DFT results

DFT (LDA) run on ReMoP₂ in P3̄m1, trigonal, cell parameters taken from MoHfP₂ finished: density of states within about 0.2 eV of the Fermi energy = 0.657 states/eV per atom